We ran LDA on Al1 Au1 Se2 (I-42d, #122) and found that its mean atomic volume is 23.2 Å³/atom.